First-principles data

(100) AgKSe surface (P4/nmm), 17.8 Å thick
functional: r2SCAN
IP: 3.7 eV

TlCaTeI, I-site Br in a sheet, 1 of 9 replaced
functional: PBEsol+D3(BJ)
remark: doubtful
IP: 6.0 eV

(100) Tl2HSBr surface (P2_1/m), 18.0 Å thick
functional: r2SCAN+rVV10+SOC
IP: 5.1 eV

(11-20) GaBiTeO6 surface (P312), 5.2 Å thick
functional: HSEsol+SOC
IP: 8.2 eV

ZnSi2O5 (Cmcm), (001) surface, 14.6 Å film
functional: mTASK
IP: 7.5 eV

(10-10) RhLiS2 surface (P-3m1), 6.2 Å thick
functional: r2SCAN
IP: 5.8 eV

Zr2HfS3Se3 (R3), 2D sheet, 1 monolayer
functional: r2SCAN+rVV10
remark: doubtful
IP: 6.2 eV

SrTeO4 (C2/c), (001) surface, 8.2 Å film
functional: r2SCAN
IP: 6.0 eV

(10-10) ZnCaO2 surface (P3_121), 11.0 Å thick
functional: PBEsol
IP: 4.9 eV

(100) ordered ZnS0.8Te0.2 surface (I-4), 8.7 Å thick
functional: PBEsol
IP: 5.7 eV

Pd2CrO6, neutral O vacancy defect (next to 1 Cr and 2 Pd) in a sheet, 27-atom supercell
functional: PBEsol
remark: doubtful: the run may have ended in a false, metastable or unconverged electronic or spin state
IP: 6.9 eV

(100) α-tellurium(IV) oxide surface, 12.1 Å thick
functional: HSE06
IP: 6.4 eV

(010) ordered Cd0.8Hg0.2Se0.4Te0.6 surface (R3m), 9.0 Å thick
functional: HSE06
IP: 5.8 eV

AgBi3O4Br2 (Amm2), (110) surface, 7.8 Å film
functional: PBEsol
IP: 5.1 eV

(100) silver tetrathioarsenate surface (I-42m), 11.3 Å thick
functional: HSE06
IP: 6.6 eV

(010) scandium sesquitelluride surface (Immm), 8.7 Å thick
functional: vdW-DF-cx
IP: 5.0 eV

(010) LaSeO3F surface (P-1), 13.4 Å thick
functional: HSEsol
IP: 6.2 eV

(100) ordered Mg0.5Zn0.5O surface (Pmmn), 7.5 Å thick
functional: PBEsol
IP: 4.8 eV

(100) SnFr2I4 surface (I4/mmm), 12.3 Å thick
functional: SCAN+rVV10
IP: 4.8 eV

ULi2Br6 (P-31c), 2D sheet, 2 monolayers
functional: r2SCAN+D3(BJ)
remark: not the ground state
IP: 6.3 eV

CdAt2 (P-3m1), 2D sheet, 3 monolayers
functional: PBEsol
IP: 5.8 eV

(110) NiY2F8 surface (C2/m), 11.0 Å thick
functional: PBEsol
IP: 5.1 eV

(100) SnCd2Pb2Se5 surface (R-3m), 10.7 Å thick
functional: mBEEF
IP: 4.6 eV

SbAsO3 (P2_1/c), 2D sheet, 1 monolayer
functional: r2SCAN+D3(BJ)
IP: 6.2 eV

(0001) ordered Sn0.5Ge0.5 surface (P6_3/mmc), film thickness: 7.1 Å, termination: H
functional: TM
IP: 4.6 eV

(100) Zn2CdS3 surface (Imm2), 3.9 Å thick
functional: rev-vdW-DF2
IP: 6.2 eV

(100) PtCs2H4 surface (P4_2/mnm), 6.1 Å thick
functional: HSE12s
IP: 4.9 eV

(010) ordered Ge0.75Si0.25 surface (Pmc2_1), film thickness: 6.9 Å, termination: H
functional: LDA
IP: 4.6 eV

LaNiBi (F-43m), (110) surface, 9.4 Å film
functional: rMS-RPBEl
IP: 3.1 eV

(11-20) Al4N3P surface (P3m1), 6.5 Å thick
functional: PBEsol
IP: 4.9 eV

Na5H4F (C2/m), (110) surface, 9.5 Å film
functional: HISS
IP: 5.1 eV

AgCsCl2, (001) thin film, thickness ≈ 11 Å
functional: PBEsol
IP: 5.4 eV